- tetragonal La2CuAu3Zn4 [P-4m2]: r2SCAN meta-GGA resistivity times mean free path along worst axis 21.0 ×10⁻¹⁶ Ω m²
- hexagonal Pd2CuAu3In3 [P-62m]: r2SCAN meta-GGA resistivity times mean free path along worst axis 12.7 ×10⁻¹⁶ Ω m²
- tetragonal Sr2CoTiO6 [P4/mmm]: r2SCAN+U resistivity times mean free path along worst axis 56.7 ×10⁻¹⁶ Ω m², spin polarisation of current 100 %
- NiAuGa2Te4 [I-4]: r2SCAN+rVV10 resistivity times mean free path along worst axis 104 ×10⁻¹⁶ Ω m²